First-principles data

compound & system & functional & remark & result \\
\hline
Ru(0001)-(2×2) with 0.25 ML of O in hcp sites & surface Ru atom (bonded to H and 9 Ru, and to C of the adsorbate; 1.1 Å below the adsorbate-free surface's top heavy atom) beside intact adsorbed CoCp2, at a coverage of 0.99/nm² & RPBE ΔSCF on r²SCAN+rVV10 geometries & its lab check passed, but had no case like this & Ru 3d5/2 binding energy (referenced to the Fermi level, calibrated to one measured line) 279.66 eV; Ru 3d5/2 relative binding energy (substrate line set to zero) -0.34 eV \\
bare RuAl(110) & surface Ru atom (bonded to 6 Al and 4 Ru, and to 2 Cl of the adsorbate; 0.1 Å above the adsorbate-free surface's top heavy atom) beside reacted PCl3 (split into P (on Al and Ru) and 3 × Cl (on Al and Ru)), coverage 1.00 per nm² & r²SCAN ΔSCF on r²SCAN+rVV10 geometries & its lab check passed, but had no case like this; its calibration, in a metal, may not carry over; other products may be lower & Ru 3d5/2 binding energy (referenced to the Fermi level, calibrated to one measured line) 278.75 eV \\